Simulation summary

At the a photovoltaic cell's simulation (drift-diffusion, with HSE06's gap and AMSET on r2SCAN's bands) level, Bi₂LaNa₃Se₆ (space group C2/m) (light: 520, lifetime: 1, gap: HSE06, bands: semilocal) shows a monochromatic cell efficiency η at 520 nm of 47.8 %, a Voc (520 nm laser) of 1.44 V, a short-circuit current density J_sc normalized to laser irradiance at 520 nm of 394 mA/W and a FF (laser, λ = 520 nm) of 84 %.
At the a photovoltaic cell's simulation (drift-diffusion, with HSE06's gap and AMSET on r2SCAN's bands) level, Cd₂MgGe₃P₆ (space group I4̄2d) (light: 520, lifetime: 1, gap: HSE06, bands: semilocal) shows a monochromatic cell efficiency η at 520 nm of 55.9 %, a Voc (520 nm laser) of 1.55 V, a short-circuit current density J_sc normalized to laser irradiance at 520 nm of 415 mA/W and a FF (laser, λ = 520 nm) of 87 %.
At the a photovoltaic cell's simulation (drift-diffusion, with HSE06's gap and AMSET on r2SCAN's bands) level, diindium pentatelluride(I) (space group Cc) shows a monochromatic cell efficiency η at 520 nm of 28.3 %, a FF (laser, λ = 520 nm) of 81 %, a short-circuit current density J_sc normalized to laser irradiance at 520 nm of 419 mA/W and a Voc (520 nm laser) of 0.84 V.
At the a photovoltaic cell's simulation (drift-diffusion, with G0W0's gap and AMSET on r2SCAN's bands) level, magnesium indium telluride (space group I4̄) (light: 520, lifetime: 1, gap: G0W0, bands: semilocal) shows a monochromatic cell efficiency η at 520 nm of 59.2 %, a Voc (520 nm laser) of 1.68 V, a short-circuit current density J_sc normalized to laser irradiance at 520 nm of 404 mA/W and a FF (laser, λ = 520 nm) of 87 %.
At the a photovoltaic cell's simulation (drift-diffusion, with HSE06's gap and AMSET on r2SCAN's bands) level, zinc telluride (space group R3m) (light: 520, lifetime: 1, gap: HSE06, bands: semilocal) shows a monochromatic cell efficiency η at 520 nm of 61.3 %, a Voc (520 nm laser) of 1.75 V, a short-circuit current density J_sc normalized to laser irradiance at 520 nm of 404 mA/W and a FF (laser, λ = 520 nm) of 87 %.
At the a photovoltaic cell's simulation (drift-diffusion, with HSE06's gap and AMSET on r2SCAN's bands) level, beta-NaFeO2-type magnesium tin nitride (light: 520, lifetime: 1, gap: HSE06, bands: semilocal) shows a monochromatic cell efficiency η at 520 nm of 59.4 %, a Voc (520 nm laser) of 1.79 V, a short-circuit current density J_sc normalized to laser irradiance at 520 nm of 391 mA/W and a FF (laser, λ = 520 nm) of 85 %.
At the a photovoltaic cell's simulation (drift-diffusion, with HSE06's gap and AMSET on r2SCAN's bands) level, Mg₈Bi₂Te₅ (space group I4̄m2) shows a monochromatic cell efficiency η at 520 nm of 21.9 %, a FF (laser, λ = 520 nm) of 79 %, a short-circuit current density J_sc normalized to laser irradiance at 520 nm of 392 mA/W and a Voc (520 nm laser) of 0.71 V.